Simulation summary

- orthorhombic Cs2Te3 (space group Immm): r2SCAN+rVV10 with independent particles and HSE06's gap ion-clamped dielectric constant within the independent-particle approximation (IPA) 8.94, spread in the absorption edge across light polarizations 0.89 eV, maximum theoretical power conversion efficiency (PCE) of a solar absorber layer 500 nm thick 12.7 %